Relaxed structures from a DFT study of the aqueous cleavage of the Si-C bond of Si(OH)3-CH2F (a cluster model of a low-k film, as made or after a plasma) by acid hydrolysis with H3O⁺; 3 further explicit waters

They can include metastable forms and fragments. Learned potentials proposed many of the starting structures.

The reactants' complex (1 C, 1 F, 14 H, 7 O and 1 Si atoms, charge +1, singlet), relaxed in B3LYP-D4 in a continuum of water:
24
pbc="F F F"
O -1.096 0.69 1.301
Si -1.054 1.073 -0.302
O -1.309 -0.272 -1.165
O 0.435 1.751 -0.536
C -2.428 2.261 -0.768
F -2.398 3.399 0.084
O 2.681 0.554 0.534
O 0.643 -2.095 -1.716
O -0.159 -1.712 2.255
O 1.8 -1.835 0.633
H -0.904 1.372 1.963
H -0.598 -0.929 -1.365
H 0.642 2.164 -1.39
H -3.42 1.794 -0.664
H -2.325 2.621 -1.805
H 2.186 -0.874 0.626
H 2.881 0.927 1.407
H 1.915 1.072 0.19
H 0.308 -2.984 -1.92
H 1.206 -1.85 -2.47
H -0.814 -2.418 2.129
H -0.603 -0.882 1.96
H 1.008 -1.836 1.3
H 1.404 -1.989 -0.281

The products' complex (1 C, 1 F, 14 H, 7 O and 1 Si atoms, charge +1, singlet), relaxed in B3LYP-D4 in a continuum of water:
24
pbc="F F F"
O -1.69 -0.255 -0.653
Si -1.369 1.202 0.038
O -0.141 0.9 1.095
O -2.747 1.709 0.741
C -0.257 -2.42 2.186
F -0.552 -1.186 2.825
O 1.745 1.985 -1.99
O 1.997 0.035 -0.28
O 0.578 -1.784 -1.296
O -0.84 2.332 -0.999
H -2.443 -0.345 -1.257
H -0.296 0.239 1.801
H -2.8 2.605 1.105
H -0.209 -3.191 2.966
H 0.708 -2.309 1.675
H 2.044 0.762 -0.987
H 2.332 2.752 -1.878
H 1.802 1.75 -2.932
H 1.334 0.382 0.386
H 1.501 -0.779 -0.72
H 0.612 -2.617 -0.799
H -0.306 -1.394 -1.101
H -1.062 -2.626 1.47
H 0.059 2.253 -1.395

An intermediate (1 C, 1 F, 14 H, 7 O and 1 Si atoms, charge +1, singlet), relaxed in B3LYP-D4 in a continuum of water:
24
pbc="F F F"
O 0.97 -0.02 1.044
Si -0.074 -0.383 -0.172
O 0.54 -2.298 -0.123
O 0.425 -0.315 -1.746
C -1.846 -0.949 0.18
F -2.055 -2.355 0.109
O 2.352 -2.35 1.792
O 0.748 3.314 0.69
O -1.99 2.137 -2.255
O -0.646 1.331 -0.199
H 1.529 -0.722 1.432
H -0.192 -2.937 -0.039
H 0.798 -1.131 -2.109
H -2.537 -0.491 -0.545
H -2.149 -0.628 1.189
H 1.221 -2.521 0.572
H 2.199 -2.827 2.624
H 3.285 -2.5 1.568
H 1.631 3.354 0.287
H 0.914 3.243 1.644
H -2.478 2.962 -2.096
H -1.414 2.33 -3.012
H -1.166 1.672 -1.002
H -0.063 2.082 0.165

An intermediate (1 C, 1 F, 14 H, 7 O and 1 Si atoms, charge +1, singlet), relaxed in B3LYP-D4 in a continuum of water:
24
pbc="F F F"
O 0.404 -1.144 -1.542
Si 0.918 0.388 -1.121
O 1.123 1.12 -2.627
O -0.313 1.345 -0.489
C 2.731 0.68 -0.656
F 3.234 0.009 0.488
O -2.013 -1.991 -0.517
O -1.137 0.191 2.866
O -2.41 0.25 0.589
O 0.728 -0.522 0.879
H 0.416 -1.306 -2.499
H 0.341 1.269 -3.179
H -0.532 2.118 -1.034
H 3.359 0.368 -1.504
H 2.892 1.758 -0.493
H -2.331 -0.711 0.19
H -1.894 -2.724 0.107
H -1.114 -1.805 -0.887
H -1.125 1.019 3.375
H -1.277 -0.516 3.517
H -2.092 0.196 1.546
H -1.66 0.762 0.131
H 0.147 -0.137 1.572
H 1.605 -0.616 1.286
